Simulation summary

Compound, Symmetry, Case, Theory, Remark, Result
YAl3N4, Cm, "Sc on Y's site, an ordered alloy, with the pure elements as reservoirs", HSE, a hybrid suits this metal reservoir poorly; not checked against measurements, formation energy ΔE_f with the Fermi level at the center of the bandgap -1.40 eV; lowest-formation-energy charge state at midgap 0.00 e; defect formation energy at the valence band maximum (q = 0) -1.40 eV
Hf(CH₃O)(CH₃)* dissociation into Hf(CH₃)* + CH₃O* on the silicon-terminated (210) surface of HfSi (b < c < a setting), -, -, r²SCAN+rVV10//rev-vdW-DF2, this method puts whole depositions too far uphill, ΔE_rxn (species adsorbed separately) 1.18 eV
TiSi₂ (titanium disilicide), Fddd, "randomly distributed substitutional W on Ti sites, 6.2 defects per 100 lattice sites, i.e. 19% of the Ti sublattice", r²SCAN on PBEsol geometries, -, "g(E_F), electronic density of states per atom at the Fermi level 0.22 states/(eV atom)"
pristine Co(0001), -, "band of the Mo-O stretch of O bonded to two Co and Mo (one mode per cell) at the reacting site after the step MoO2Cl2 → MoOCl2* + O*, cell area 0.8 nm²", rev-vdW-DF2, the product may have lower forms, bond length averaged over the stretching bonds 1.815 Å